[r2SCAN] Cr3AlB2 (chromium aluminum boride) (space group Pmm2), nonmagnetic calculation: enthalpy of formation = -0.20 eV/atom